Compound; System; Method; Remark; Segregation energy from the film's middle (negative if favorable) [eV per La]
freestanding (111)-oriented HfO₂ thin film 6 cation layers thick, cut from the ferroelectric orthorhombic Pca2_1 phase; polar axis c, with 1 × (OH⁻ added on the positive face and H⁺ added on the negative face), doped with 1 La for Hf and 1 interstitial H per 45 Å² cell, dopants in the outermost cation layer at the polarization's negative face; one-shot HSE06 on r²SCAN+rVV10 orbitals and geometries; the same calculation in r2SCAN+rVV10 missed its lab check; -2.408
t-ZrO₂ (101) slab in vacuum (P42/nmc, 6 cation layers); bare, 1 La_Zr + 1 F_O per 45 Å² cell in the first subsurface cation layer, hkl on a = 3.6, b = 3.6, c = 5.2 Å; PBEsol on r²SCAN+rVV10 geometries; the same calculation in r2SCAN+rVV10 missed its lab check; -0.408